Computed values

compound & symmetry & system & method & remark & result \\
\hline
alpha-titanium tribromide & - & neutral oxygen interstitial, 32-atom simulation cell & r2SCAN & - & spin polarization ratio near the Fermi energy 90.87 %; net μ_spin per cell 6 μB; largest single-site spin moment (m_max) 0.884 μB \\
Ni3Co3Fe2 & #115 & aluminum incorporated on the cobalt sublattice (next to 2 Co, 4 Fe and 6 Ni), on 1 of 12 sublattice sites & PBEsol & doubtful: the average over energy may be far from the value at the Fermi level itself, and can even change the other way & spin polarization ratio near the Fermi energy -41.19 % \\